Computed values

Crystal	Symmetry	Method	Result
plumboselite (Pb₃O₂(SeO₃))	-	r²SCAN	powder d 5.54 pm/V; largest d with pump and harmonic polarised alike 9.11 pm/V; Miller ratio 0.084 pm/V
ZrNb(PO4)3	R3c	r²SCAN	powder d 1.44 pm/V; largest d with pump and harmonic polarised alike 2.48 pm/V; Miller ratio 0.149 pm/V
sulvanite-type copper tantalum telluride	-	r²SCAN	powder d 22.9 pm/V; largest d with pump and harmonic polarised alike 31.3 pm/V; refractive index 2.974; Miller ratio 0.047 pm/V
SrTa₂V₂O₁₁	Cm	r²SCAN	powder d 2.13 pm/V; largest d with pump and harmonic polarised alike 4.18 pm/V; Miller ratio 0.067 pm/V